Computed values

Calculations on a (112̄0) slab of BaThSb₂ (R3̄m, No. 166) (4.6 Å film) with r2SCAN+SOC yield an electron affinity χ of 2.77 eV.

With DFT-PBEsol, we obtain for Fe₄CoAl₅ (P4/mmm, No. 123) a density of electronic states g(E) within roughly 0.4 eV on either side of the Fermi level of 0.980 states/eV per atom, a spin polarisation in the vicinity of the Fermi level of -52.95 % and a largest atomic spin magnetic moment of 0.767 μ_B.

Calculations on neutral antisite Cu on the Ga sublattice (CuGa) in CuGaSi₂O₆ (R3, No. 146) (40-atom cell) with DFT (r2SCAN) yield an average outward relaxation of the first-neighbor shell around the defect of 0.108 Å and a maximum displacement of a host atom from its unrelaxed position of 0.214 Å.

Calculations on SrYLuF₈ (C2, No. 5) with TASK (remark: doubtful) yield a reciprocal of the direction-averaged inverse hole effective mass of 4.916 m_e.

Calculations on HfZrMnSi₂ (C2/m, No. 12) with DFT (r2SCAN) yield an elastic-constant Debye temperature TD of 462.7 K.

Calculations on a (100) slab of Tl₂MnSnTe₄ (I4̄2m, No. 121) (8.4 Å film) with hybrid DFT (HSE06) (remark: not the ground state) yield a magnetic moment per atom of 0.62 Bohr magnetons per atom.

With PBEsol+SOC, we obtain for Y-site Ti (TiY) (9-fold site) in Y₂I₃ (C2/m, No. 12) (1 in 12) a net spin magnetisation per cell of 1.001 μ_B, a largest atomic spin magnetic moment of 1.112 μ_B and a maximum absolute site-resolved orbital moment m_orb of 0.021 μ_B.

Calculations on BaSr2Cu3As3 (R32) with MS2 (remark: doubtful: it includes the strain energy of another functional's geometry) yield an energy of mixing ΔE_mix (reference states: SrCuAs and BaCuAs, both in space group P6̄m2) of 8.020 meV atom⁻¹.

With DFT-PBEsol, we obtain for a (110) slab of Ca₂Ge₃O₈ (C2/m, No. 12) (5.1 Å film) a computed minimum direct band gap of 3.139 eV.

Calculations on As-site P (PAs) in Sr₂As (I4/mmm, No. 139) (1 in 10) with DFT (r2SCAN) yield a lattice constant a of 4.835 Å, a unit-cell parameter c of 16.83 Å, an average of the 9 shortest interatomic distances from the doping site of 3.351 Å and a relative variation of the volume per atom of -0.535 %.

Calculations on Al-site Co (CoAl) in CNAS (Ca₃Al₃Si₂NbO₁₄) (1 in 6) with vdW-DF2 yield a net spin magnetisation per cell of 4 μ_B and a largest atomic spin magnetic moment of 2.876 μ_B.

With hybrid DFT (HSE06), we obtain for Ta₅V₄Mo (Cm, No. 8) an enthalpy of formation of -0.03 eV atom⁻¹.

Calculations on BaIrPtO₆ (P312, No. 149) with DFT (LDA) yield a magnetic moment per atom of 0.26 Bohr magnetons per atom.

Calculations on a (010) slab of ordered Sc₀.₈Ga₀.₂N (Immm, No. 71) (8.9 Å film) with hybrid DFT (HSE06) yield an electron affinity χ of 2.67 eV.

Calculations on Ga-site Sn (SnGa) in a sheet of GaSF (1 in 12) with r2SCAN+D3(BJ)-ATM (remark: doubtful: it includes the strain energy of another functional's geometry) yield a substitution energy of 2.03 eV.

With DFT-PBEsol, we obtain for a (111) slab of Ba₂Sr₆Au (Fm3̄m, No. 225) (21.1 Å film) a computed electronic band gap of 0.00 eV.